PBE+D3(BJ) predicts that In4SbBi3 (space group #51) (Pmma-ordered, unlike-pair fraction 50%) has a total energy with respect to the Pmma configuration with 25% unlike-atom pairs of 0.561 meV/atom.